r2SCAN+rVV10 run on Sr3In8Sn3 (space group Immm) finished: magnetic moment = 0.0 Bohr magnetons per atom
rev-vdW-DF2 run on 2H-NbS2 finished: magnetic moment = 0.0 Bohr magnetons per atom
DFT-PBEsol run on GaTi3N2 (space group No. 194) finished: magnetic moment = 0.0 Bohr magnetons per atom
DFT-r2SCAN run on TaSi31 (space group No. 8) (remark: the magnetic order is undecided) finished: magnetic moment = 0.0 Bohr magnetons per atom
r2SCAN+rVV10 run on MgCdSe2 (space group I-42d) finished: magnetic moment = 0.0 Bohr magnetons per atom
r2SCAN+rVV10 run on BeHfTe (space group No. 129) finished: magnetic moment = 0.0 Bohr magnetons per atom
DFT-r2SCAN run on Y5Si4 (space group No. 92) (remark: the magnetic order is undecided) finished: magnetic moment = 0.1 Bohr magnetons per atom
MS2 run on ScNbNi6 (space group Pmm2) finished: magnetic moment = 0.0 Bohr magnetons per atom
DFT-r2SCAN run on Pb7MnSn8Te16 (space group No. 8) finished: magnetic moment = 0.0 Bohr magnetons per atom
DFT-r2SCAN run on SrAl2Ge2O8 (space group No. 15) finished: magnetic moment = 0.0 Bohr magnetons per atom
r2SCAN+rVV10 run on Sr3SbBO3 (space group No. 194) finished: magnetic moment = 0.0 Bohr magnetons per atom
r2SCAN+rVV10 run on In2SnSe4 (space group Pnma) finished: magnetic moment = 0.0 Bohr magnetons per atom
r2SCAN+U+rVV10 run on Mn3Ga2O8 (space group No. 12) finished: magnetic moment = 0.0 Bohr magnetons per atom
DFT-r2SCAN run on Sc3Zn (space group No. 221) (remark: the magnetic order is undecided) finished: magnetic moment = 0.2 Bohr magnetons per atom
r2SCAN+rVV10 run on Gd2HgO4 (space group No. 12) (remark: the magnetic order is undecided) finished: magnetic moment = 0.0 Bohr magnetons per atom
r2SCAN+rVV10 run on Bi2TeSe5 (space group Cmcm) finished: magnetic moment = 0.0 Bohr magnetons per atom